Computed values

BaIn2Te4 [Cccm, No. 66], at T = 300 K; r2SCAN+rVV10; lattice thermal conductivity within one 100 nm grain (a): 1.4 W/(m K); lattice thermal conductivity within one 100 nm grain (b): 0.89 W/(m K); lattice thermal conductivity within one 100 nm grain (c): 0.80 W/(m K)
Lu3BiO3 [C2/m, No. 12], at T = 300 K; r²SCAN; lattice thermal conductivity within one 100 nm grain (a): 0.96 W/(m K); lattice thermal conductivity within one 100 nm grain (b): 1.5 W/(m K); lattice thermal conductivity within one 100 nm grain (c): 0.87 W/(m K)
BaY2PtO5 [P4/mbm], at 300 K; r²SCAN; lattice thermal conductivity within one 100 nm grain (a): 2.5 W/(m K); lattice thermal conductivity within one 100 nm grain (b): 2.5 W/(m K); lattice thermal conductivity within one 100 nm grain (c): 3.2 W/(m K)
La2BiInO7 [Imma, No. 74], at T = 600 K; r²SCAN; lattice thermal conductivity within one 100 nm grain (a): 1.9 W/(m K); lattice thermal conductivity within one 100 nm grain (b): 2.1 W/(m K); lattice thermal conductivity within one 100 nm grain (c): 1.9 W/(m K)